Calculated properties

trigonal Hf2As2S (space group P-3m1) by DFT (PBE) → wavenumber of the lowest-lying optical phonon at the Brillouin zone centre (negative if imaginary) 33.60 1/cm
ScAg2 (space group I4/mmm) by PET-OMat-S (machine-learned potential) → wavenumber of the lowest-lying optical phonon at the Brillouin zone centre (negative if imaginary) 118.5 1/cm
InGaAlAs3 (space group P3m1) by DFT (PBEsol) → wavenumber of the lowest-lying optical phonon at the Brillouin zone centre (negative if imaginary) 43.59 1/cm
orthorhombic TiSiO4 (space group Fmmm) by rigid-ion Morse (force field) → wavenumber of the lowest-lying optical phonon at the Brillouin zone centre (negative if imaginary) -48.86 1/cm